Calculated properties

| Crystal | Symmetry | Theory | Remark | Highest Γ-point phonon frequency [cm⁻¹] |
|---|---|---|---|---|
| In2Ga3TlSb6 | Pmm2, #25 | PET-OMat-S (machine-learned potential) | without LO-TO splitting | 189 |
| SmZnSi | P4/nmm, #129 | MACE-MPA-0 (machine-learned potential) | without LO-TO splitting | 274 |
| B3N2Sb | P6_3/mmc, #194 | rVV10 | without LO-TO splitting | 1208 |
| Al3NbC4 | Cmmm | PET-OMat-S (machine-learned potential) | without LO-TO splitting | 747 |